DFT results

Q: What does LAK give for In$_3$Pd$_2$ (P$\bar{3}$m1) (remark: not checked against measurements)?
A: The ρλ along the a axis at constant λ is 13.4 ×10⁻¹⁶ Ω m², the ρ₀λ product along c (constant mean free path approximation) is 19.8 ×10⁻¹⁶ Ω m² and the ρλ averaged over directions at constant λ is 15.0 ×10⁻¹⁶ Ω m².